Computed values

At the r²SCAN level, BeSiB2N4 in Pc shows a formation enthalpy of -1.26 eV atom⁻¹.
At the r2SCAN+rVV10 level, BaIn2BiSb in P2/m shows a calculated Eg (direct) of 0.34 eV.
At the PBEsol+DMFT at 600 K with a fixed double counting, paramagnetic level, L10 NiPd in No. 123 (double counting: fixed, kelvin: 600) shows an energy gap from paramagnetic DMFT of 0.0 eV, a DMFT quasiparticle mass enhancement m*/mb of 2.20, a linear specific-heat coefficient γ (DMFT, per f.u.) of 30.7 mJ/(mol K²), a largest long-time local moment (z component, paramagnetic DMFT) of 0.50 Bohr magnetons and a maximum root-mean-square z component of the instantaneous local moment in DMFT of 1.07 Bohr magnetons.
At the r²SCAN level, orthorhombic CaPtOF2 in No. 25 shows a mass density of 7.15 g/cm^3, an E_compound − E_competing phases of 82 meV atom⁻¹ and a DOS at the Fermi level of 0.25 per eV per atom.